We ran PBEsol on ZrInSeS (R3m) and found that its min. optical phonon freq. at Γ (imag. as negative) is 22.93 cm⁻¹.
We ran WC on a (100) slab of In2Pd (I4/mcm, no. 140) (13.1 Å thick layer) (remark: doubtful: it includes the strain energy of another functional's geometry) and found that its E_surf is 0.96 J m⁻².
When TaInO4 (Pnc2, no. 30) is calculated with v2-sregTM, the calculated widest band gap in the vicinity of the Fermi level is 3.697 eV and the calculated electronic gap between occupied and empty levels is 3.697 eV.
We ran HSE06+D3(BJ) on a neutral vacant S site (next to 2 Mo and 1 W) in Mo2TiWS8 (Pmm2, no. 25) (vs. pure elements, 24 atoms/cell) (remark: doubtful: it includes the strain energy of another functional's geometry) and found that its defect formation energy is 4.08 eV.